unpassivated clean InN(11-20) surface, reaction AlCl3(g) → AlCl2* + Cl* (dissociative adsorption; AlCl2 goes to the In atom and Cl to the N atom) at two bonded surface atoms (bare In and bare N), slab model with a 1.40 nm² lateral cell / r2SCAN+rVV10 / transition-state interatomic distance of the Al–In bond made in the reaction 3.27 angstrom / transition-state interatomic distance of the Cl–N bond made in the reaction 1.94 angstrom / R(Al-Cl) in the transition-state geometry, bond broken 4.62 angstrom / lower bound on ν‡ (imaginary mode, absolute value) 547 cm⁻¹